Crystal & System & Theory & Remark & Result \\
\hline
adsorption system of SF6 on hydroxylated TiO2(001) (anatase), 4.7 terminal OH nm^-2 & coverage 0.78 per nm², intact & r2SCAN+rVV10 & not checked against measurements; the real surface's reconstruction is left out & adsorption energy (negative if bound) -0.32 eV \\
FeCp2 adsorbed on hydroxylated α-Al2O3(0001), with 15.3 bridging OH per nm² & coverage 0.73 per nm², intact & r2SCAN+rVV10 & not checked against measurements & adsorption energy (negative if bound) -0.72 eV \\
adsorbed CHCCCH on Mo(110) & - & optB88-vdW//rev-vdW-DF2 & the same calculation in rev-vdW-DF2 missed its lab check & adsorption energy E_ads (negative = bound) -5.48 eV; E_form using CH4 gas and H2 gas as references 3.23 eV \\
C2H4 adsorbed on fluorinated wurtzite ZnO(10-10), with 11.9 F per nm² & coverage 0.75 per nm², intact & r2SCAN+rVV10 & not checked against measurements; the surface is metastable, as it has a lower form; a bond of the surface opens & adsorption energy (negative if bound) -0.66 eV \\